First-principles data

CoIrNiSi6 (P3m1) by SCAN → D(E) averaged from about 0.2 eV below to about 0.2 eV above E_F 0.231 states/eV per atom